We ran DFT-r2SCAN on TiO2 in P21/c and found that its ρ_calc is 4.30 g/cm3, its decomposition energy (negative if stable) is 13 meV/atom and its cohesive energy per atom is 6.77 eV per atom. Experimentally, TiO2 (phase not stated) has a cohesive energy of 1913 kJ/mol, or 6.609 eV per atom (standard enthalpy of atomisation at 298 K). Experimentally, TiO2 (rutile, P42/mnm) has a density of 4.3 g/cm³ (298 K).